| crystal | space group | theory | volume [Å³ per atom] |
|---|---|---|---|
| C2 Hf1 Nb1 | P4/mmm, tetragonal | revPBE | 12.0 |